First-principles data

With B3LYP-D4/C-PCM with 12 explicit outer waters, we obtain for the aqueous species Ba(C₆H₅O₇)(H₂O)₅⁻ (dodecahedral, singlet, ligand bound by 1 alcohol OH and 2 carboxyl O, protonated at coordinated alcohol O; ligand, in any protonation state: citrate) a mean bond length from Ba to the ligand's alcohol OH of 2.728 Å, a mean bond length from Ba to the ligand's carboxyl O of 2.801 Å, a mean bond length from Ba to water of 2.852 Å and a number of hydrogen bonds accepted from the outer waters of 11.